DFT results

When YInTeSe [R3m] (temperature: 300, bands: hse06, carriers: electrons, doping: 19) is calculated with AMSET without the carriers' screening of phonons (r2SCAN's bands fitted to HSE06's, with spin-orbit coupling), the Seebeck coefficient with 10¹⁹ electrons per cm³ at 300 K by AMSET is -365 μV/K, the peak power factor with electrons at 300 K by AMSET is 10.2 μW/(cm K²), the peak power factor with electrons at 300 K by AMSET along the best axis is 14.6 μW/(cm K²), the ratio of the best axis's peak power factor with electrons at 300 K by AMSET to the worst axis's at that doping is 10.0 and the peak figure of merit with electrons at 300 K for an assumed lattice is 0.24.
When TiFeRhAl [F-43m] (temperature: 300, bands: hse06, carriers: electrons, doping: 19) is calculated with AMSET without the carriers' screening of phonons (r2SCAN's bands fitted to HSE06's, with spin-orbit coupling), the Seebeck coefficient with 10¹⁹ electrons per cm³ at 300 K by AMSET is -477 μV/K, the peak power factor with electrons at 300 K by AMSET is 128.2 μW/(cm K²), the peak power factor with electrons at 300 K by AMSET along the best axis is 128.2 μW/(cm K²), the ratio of the best axis's peak power factor with electrons at 300 K by AMSET to the worst axis's at that doping is 1.0 and the peak figure of merit with electrons at 300 K for an assumed lattice is 1.96.
We ran AMSET without the carriers' screening of phonons (r2SCAN's bands fitted to HSE06's, with spin-orbit coupling) on KNaSn₂Sb₂ [P3m1] (temperature: 300, bands: hse06, carriers: electrons, doping: 19) and found that its Seebeck coefficient with 10¹⁹ electrons per cm³ at 300 K by AMSET is -275 μV/K, its peak power factor with electrons at 300 K by AMSET is 29.4 μW/(cm K²), its peak power factor with electrons at 300 K by AMSET along the best axis is 35.4 μW/(cm K²), its ratio of the best axis's peak power factor with electrons at 300 K by AMSET to the worst axis's at that doping is 2.0 and its peak figure of merit with electrons at 300 K for an assumed lattice is 0.58.
We ran AMSET without the carriers' screening of phonons (r2SCAN's bands fitted to HSE06's, with spin-orbit coupling) on Ge₄SbTe₄ [P3m1] (temperature: 300, bands: hse06, carriers: electrons, doping: 19) and found that its Seebeck coefficient with 10¹⁹ electrons per cm³ at 300 K by AMSET is -212 μV/K, its peak power factor with electrons at 300 K by AMSET is 33.2 μW/(cm K²), its peak power factor with electrons at 300 K by AMSET along the best axis is 37.4 μW/(cm K²), its ratio of the best axis's peak power factor with electrons at 300 K by AMSET to the worst axis's at that doping is 1.7 and its peak figure of merit with electrons at 300 K for an assumed lattice is 0.68.
When Zn2GaSbO6 [R3] (temperature: 300, bands: hse06, carriers: electrons, doping: 19) is calculated with AMSET (r2SCAN's bands fitted to HSE06's, with spin-orbit coupling), the Seebeck coefficient with 10¹⁹ electrons per cm³ at 300 K by AMSET is -110 μV/K, the peak power factor with electrons at 300 K by AMSET is 3.3 μW/(cm K²), the peak power factor with electrons at 300 K by AMSET along the best axis is 3.3 μW/(cm K²), the ratio of the best axis's peak power factor with electrons at 300 K by AMSET to the worst axis's at that doping is 1.0 and the peak figure of merit with electrons at 300 K for an assumed lattice is 0.09.
We ran AMSET without the carriers' screening of phonons (r2SCAN's bands fitted to HSE06's, with spin-orbit coupling) on actinium phosphide (AcP) [Fm-3m] (temperature: 300, bands: hse06, carriers: electrons, doping: 19) and found that its Seebeck coefficient with 10¹⁹ electrons per cm³ at 300 K by AMSET is -195 μV/K, its peak power factor with electrons at 300 K by AMSET is 11.9 μW/(cm K²), its peak power factor with electrons at 300 K by AMSET along the best axis is 11.9 μW/(cm K²), its ratio of the best axis's peak power factor with electrons at 300 K by AMSET to the worst axis's at that doping is 1.0 and its peak figure of merit with electrons at 300 K for an assumed lattice is 0.28.
When Zn₄SiO₆ [P3] (temperature: 300, bands: hse06, carriers: electrons, doping: 19) is calculated with AMSET (r2SCAN's bands fitted to HSE06's, without spin-orbit coupling), the Seebeck coefficient with 10¹⁹ electrons per cm³ at 300 K by AMSET is -154 μV/K, the peak power factor with electrons at 300 K by AMSET is 3.2 μW/(cm K²), the peak power factor with electrons at 300 K by AMSET along the best axis is 3.2 μW/(cm K²), the ratio of the best axis's peak power factor with electrons at 300 K by AMSET to the worst axis's at that doping is 1.1 and the peak figure of merit with electrons at 300 K for an assumed lattice is 0.08.
We ran AMSET without the carriers' screening of phonons (r2SCAN's bands fitted to HSE06's, with spin-orbit coupling) on GeSbTe [P3m1] (temperature: 300, bands: hse06, carriers: electrons, doping: 19) and found that its Seebeck coefficient with 10¹⁹ electrons per cm³ at 300 K by AMSET is -186 μV/K, its peak power factor with electrons at 300 K by AMSET along the best axis is 76.0 μW/(cm K²) and its ratio of the best axis's peak power factor with electrons at 300 K by AMSET to the worst axis's at that doping is 1.6.